compound, symmetry, system, method, remark, result
gaseous MoH(CO)4, -, name: tetracarbonylhydridomolybdenum, ωB97M-V without VV10//ωB97X-D3(BJ), not checked against measurements, static isotropic electronic polarizability α_iso 17.0 Å³
ordered Hf₀.₅Zr₀.₅O₂, "P1̄, No. 2", "germanium substitutional on hafnium, chemically ordered alloy", HSE06 hybrid DFT, the carriers may be the host's own; a charge may not be stable, highest stable charge state 2 e
"polar orthorhombic (Pca21) Hf0.5Zr0.5O2 with Gd on 12.5% of the cation sites, Si on 6.25% of the cation sites and compensating vacancies on 3.12% of the O sites", -, "stress-free, one quasi-random Hf13Zr13Gd4Si2O62 cell", r²SCAN+rVV10, a more distorted form of the stress-free polar phase is lower, effective coordination of Si atoms 4.3; mean interatomic distance from Si to its bonded neighbors 1.707 angstrom; effective coordination of O atoms 3.0; mean interatomic distance from O to its bonded neighbors 2.080 angstrom
non-crystalline In–Ga–Zn oxide with [In]:[Ga]:[Zn] = 2:1:3, -, "O atom (bonded to 1 In and 3 Zn; 3.18 Å from the defect) at an O vacancy (charge 0; the missing O was bonded to 1 In, 1 Ga and 2 Zn; nearest metals Ga at 1.7 Å, In at 1.9 Å, Zn at 2.0 Å, Zn at 2.6 Å and Ga at 2.8 Å)", LAK on r²SCAN geometries, such values missed their lab check; a learned potential made the glass; it may ionize in a larger cell, ¹⁷O QCC (C_Q) 2.77 MHz
N vacancy near the SiO₂/Si₃N₄ interface, -, "z = 1.1 Å into a-Si₃N₄ (z = 0 at interface 2), bonding neighbors: 3 Si", r2SCAN meta-GGA, one site in one model; the defect moves or rebonds away from this site; the same calculation in HSE06 missed its lab check, U_eff (q = 0) 0.51 eV
2×1-reconstructed Si(100) surface with each dimer atom capped by a single hydrogen atom, -, "reaction Si-H* + SiHCl3 → Si-Cl* + SiH2Cl2 (ligand's swap with surface hydrogen), 1.18 nm² supercell", HSE06-D3(BJ)//r²SCAN+rVV10, "its k-points omit Γ, so the gap may be too wide", "E_LUMO − E_vac of the slab after reaction, with any gaseous byproduct removed -3.61 eV"
bare monoclinic HfO2(-111), -, "Xe atom (bonded to Hf of the surface) of reacted XeF2 (split into Xe (on Hf) and 2 × F (on Hf)), coverage 0.76 per nm²", PBEsol ΔSCF on r²SCAN+rVV10 geometries, "its lab check passed, but had no case like this; other products may be lower", binding energy Eb of the xenon 3d5/2 level with respect to the vacuum level of the surface without adsorbates (calibrated to one measured line) 675.76 eV
non-crystalline In–Ga–Zn oxide with [In]:[Ga]:[Zn] = 2:3:1, -, "Ga atom (bonded to 4 O at 1.80 to 1.95 Å), quenched structure 1, no defects", r²SCAN with semicore states, such values missed their lab check; a learned potential made the glass, NQCC C_Q for Ga-71 21.8 MHz
gas-phase reaction GeH3(OMe) → GeH4 + HCHO, -, -, transition-state theory on PBE0-D3(BJ), not checked against measurements; a structure keeps a stray imaginary mode, decadic logarithm of k∞ in s⁻¹ at a temperature of 200 °C -17.0; decadic logarithm of k∞ in s⁻¹ at a temperature of 300 °C -11.8; decadic logarithm of k∞ in s⁻¹ at a temperature of 400 °C -8.1
non-crystalline In–Ga–Zn oxide with [In]:[Ga]:[Zn] = 1:3:2, -, "O atom (bonded to 2 Ga and 1 Zn; 2.90 Å from the defect) at interstitial H (charge -1; as a hydroxyl; nearest metals Ga at 2.4 Å, Zn at 2.6 Å, In at 3.0 Å, Ga at 3.1 Å and Zn at 3.3 Å)", HSE06 on r²SCAN geometries, "such values missed their lab check; a learned potential made the glass; metals trap two of the electrons, and in HSE06 such forms are almost never as stable as charge +1; includes a lasting rearrangement of the glass", ¹⁷O QCC (C_Q) 5.29 MHz
sapphire (Al₂O₃), -, "complex of a nitrogen substitutional on oxygen and an oxygen vacancy, charge 0, spin 1/2, about C1 symmetry, nucleus: Al with 5 O at 1.85 to 1.94 Å, with the most spin", HSE06 hybrid DFT, the isotropic part lacks core polarization, a_iso(²⁷Al) 211 MHz; b(²⁷Al) = (A∥ − A_iso)/2 16.3 MHz
single Cu adatom on the Ru(0001) surface alloy with 25 at.% Ir in the outermost layer, -, -, transition-state theory on r²SCAN+rVV10, not checked against measurements; the added element's arrangement is assumed, Γ_hop per path in the easiest direction at 25 °C 3.4e+09 s⁻¹; Γ_hop per path in the easiest direction at 100 °C 1.2e+10 s⁻¹; Γ_hop per path in the easiest direction at 250 °C 5.3e+10 s⁻¹
gas-phase dissociative electron attachment e⁻ + InH3(NHMe2) → InH2(NHMe2) + H⁻, -, -, ωB97M-V//ωB97X-D3(BJ), not checked against measurements, reaction threshold energy from thermochemistry at 0 K 2.44 eV
gaseous SO, -, name: sulfur monoxide, r²SCAN-D4//ωB97X-D3(BJ), "the singlet is spin-contaminated, so the true gap is probably about twice this", singlet energy relative to the triplet (without ZPE) 0.36 eV
a-SiO₂ (4.1 OH/nm²), -, "MoO2Cl2 adsorbed on a full inhibitor layer of methanesulfonic acid (bound by MeSO3H + OH* → CH3SO3* + H2O; 3.4 per nm²), less one molecule per cell,, 1.45 nm² supercell", transition-state theory on HSE06-D3(BJ)//r²SCAN+rVV10, not checked against measurements; one patch of a glass that a learned potential made; the slab has a lower form; with estimated vibrations, Arrhenius Ea for molecular desorption at 400 °C 0.69 eV; log10 k_des (k_des in s⁻¹) for desorption of the intact molecule at 250 °C 9.8; log10 k_des (k_des in s⁻¹) for desorption of the intact molecule at 400 °C 11.3; log10 k_des (k_des in s⁻¹) for desorption of the intact molecule at 550 °C 12.2
monoclinic P21/c HfO₂ doped with 25% Ge on the cation sites, -, "fully relaxed, single Hf₂₄Ge₈O₆₄ SQS", r²SCAN+rVV10, the monoclinic phase is strongly distorted, mean static relative permittivity at constant strain 20.8; lowest eigenvalue of the clamped static dielectric tensor 15.2; intermediate principal clamped static permittivity ε^S 19.8; largest principal static εr at constant strain 27.4
non-crystalline In–Ga–Zn oxide with [In]:[Ga]:[Zn] = 1:1:4, -, "O atom (bonded to 2 In and 2 Zn; to 3 In and 1 Zn without the defect; 2.99 Å from the defect) at an O vacancy holding one H (charge +1; as H on metal; the missing O was bonded to 4 Zn; nearest metals Zn at 2.1 Å, Zn at 2.3 Å, Zn at 2.4 Å, Zn at 2.6 Å and Zn at 3.3 Å)", LAK on r²SCAN geometries, such values missed their lab check; a learned potential made the glass; includes a lasting rearrangement of the glass, ¹⁷O QCC (C_Q) -1.93 MHz
Mo2N, I41/amd, "randomly placed Cl atoms on N sites, 6.2 per 100 lattice sites, or 19% of the N sites", LDA on PBEsol geometries, "the perfect host distorts too; even the perfect host changes shape in PBEsol, so it may not keep this structure; a cell changed shape, which a film might not allow; not fully relaxed", N(EF) 0.63 states/(eV atom)
"TiN(111), with a full layer of O in the places of the next N, and H on one O in three", -, "C atom (bonded to 3 H and C; one of 3 alike) of intact adsorbed AlEt3, coverage 1.08 per nm²", RPBE ΔSCF on r²SCAN+rVV10 geometries, not checked against measurements; an idealized termination; the hole is probably overscreened in this small cell, "core-level C 1s binding-energy shift (relative to C bonded to 3 H and C in gaseous AlEt3, after adding the adsorbate-free surface's work function) -2.28 eV"
gas-phase reaction GaMe2(CH2SiMe3) → GaMe2 + CH2SiMe3, -, -, PBE0-D3(BJ), -, "r(Ga-C), leaving ligand, reactant geometry 1.959 angstrom; Σ(Wiberg-Mayer bond orders) to the leaving ligand 0.87; relaxed bond stiffness (inverse compliance) of the bond being cleaved 221 N/m; net charge on the dissociating ligand in the undissociated reactant from Bader analysis -0.44 e; electronic dissociation energy to unrelaxed fragments 364 kJ mol⁻¹"
gas-phase dissociative ionization e⁻ + GeCl3(NEt2) → GeCl2(NEt2) + Cl⁺ + 2 e⁻, -, -, ωB97M-V//ωB97X-D3(BJ), not checked against measurements, reaction threshold energy from thermochemistry at 0 K 16.77 eV
"reactant-side complex (gas-phase ligand exchange, BBr₃ + SiH₃N(CH₃)₂ → BBr₂N(CH₃)₂ + SiH₃Br)", -, calculated as a singlet, ωB97X-D3(BJ), -, B–Br distance (bond broken in the reaction) 2.01 angstrom; Mayer bond order (MBO) of the B–Br bond cleaved during the reaction 1.10; Si–N distance (bond broken in the reaction) 1.85 angstrom; Mayer bond order (MBO) of the Si–N bond cleaved during the reaction 0.79; r_B–N (bond formed during the reaction) 1.61 angstrom; Mayer bond order for the boron–nitrogen bond established in the course of the reaction 0.84
gaseous Ta(NtBu)(NMe2)2⁻, -, "singlet, anion of: (tert-butylimido)bis(dimethylamido)tantalum", ωB97X-D3(BJ), -, shortest central atom–ligand distance d(Ta–N) 1.792 angstrom; max. central atom-ligand distance d(Ta-N) 2.033 angstrom; N-Ta-N bond angle (min.) 114 deg; widest N–Ta–N angle 132 deg
gaseous Hguan, -, "name: N,N'-diisopropyl-N'',N''-dimethylguanidine", ωB97M-V//ωB97X-D3(BJ), -, cation energy change on optimisation from the neutral molecule's geometry -0.80 eV
Ca3Al2Ge2, Immm, "r2SCAN structure, axes a < b < c", LAK + Boltzmann transport with a constant mean free path, not checked against measurements, "transverse ordinary magnetoresistance Δρ/ρ0 (three-axis mean, B × mean free path = 100 T·nm) 0.51 %; transverse ordinary magnetoresistance Δρ/ρ0 (three-axis mean, B × mean free path = 1000 T·nm) 27 %; longitudinal orbital MR ratio [ρ(B) − ρ(0)]/ρ(0) at Bℓ = 100 T nm, three-axis mean 0.27 %; longitudinal orbital MR ratio [ρ(B) − ρ(0)]/ρ(0) at Bℓ = 1000 T nm, three-axis mean 10 %"
isolated neutral Sc–Rb atom pair, -, "lowest state found, head-on (180° c.m. scattering), c.m. energies", scalar-relativistic r²SCAN, not checked against measurements, minimum internuclear distance at a collision energy of 1000 eV 0.555 angstrom; minimum internuclear distance at a collision energy of 3000 eV 0.3831 angstrom
"Zr-substituted ZnO (P63mc, Zn-site dopant fraction 2.08%, dopant density 8.8×10²⁰ cm⁻³)", -, "periodic charge-neutral doping, pristine r2SCAN lattice constants, SOC not included", LAK on r²SCAN geometries, the same calculation in HSE06 missed its lab check, Fermi energy referenced to the VBM 2.861 eV; blue shift of the absorption edge 1.576 eV; electron optical effective mass 0.529 m_e; ωp (unscreened) 2.15 eV
ZnTe, F-43m, "antiphase boundary on (110), after sliding sideways from the ideal structure, under 3% compressive strain along the plane's normal, counting the work against that constant stress, repeated every 30 Å", HSE06 on r²SCAN geometries, not checked against measurements, calculated BGN 1.035 eV; valence band edge shift with respect to the perfect crystal 0.566 eV; conduction band minimum relative to that of the pristine bulk -0.469 eV; calculated band gap of the perfect crystal 2.243 eV
aqueous [Ni(C₂H₈N₂)₂(H₂O)₂]²⁺ ion, -, "octahedral, triplet, ligand bound by 4 amine N; ligand, in any protonation state: ethylenediamine", B3LYP-D4/C-PCM with no outer waters, -, shortest bond length from Ni to the ligand's amine N 2.107 Å; longest bond length from Ni to the ligand's amine N 2.113 Å; Ni–OH2 bond length 2.185 angstrom
an isolated pair of neutral H and Hf atoms, -, "lowest electronic state found, spin-unrestricted", scalar-relativistic r²SCAN, -, ⟨S²⟩ at 0.7 Å 0.91; ⟨S²⟩ at 0.8 Å 0.93; ⟨S²⟩ at 0.9 Å 0.98; ⟨S²⟩ at 1 Å 1.03; ⟨S²⟩ at 1.1 Å 1.10; ⟨S²⟩ at 1.2 Å 1.15
Rh substituting for one Al atom at a depth of 4.7 Å in Al-terminated θ-CuAl₂(001), -, -, r²SCAN+rVV10 on rescaled rev-vdW-DF2 geometries, the same calculation in rev-vdW-DF2 missed its lab check on pure metals, "substitution energy E_sub (Rh on the Al site, elemental solid reference states) -0.96 eV"
AgO₃Ta, "R3̄c, No. 167", -, DFT-LDA, this method missed its lab check, calculated band-gap energy 1.65 eV